Calculated properties

Task: estimate the rev-vdW-DF2 on r2SCAN+rVV10 geometries result for one N atom on free-standing graphene with a Stone-Thrower-Wales defect (at the deepest site) (remark: bonds of the sheet break open; new bonds form within the sheet).
Answer: total magnetization 1 Bohr magnetons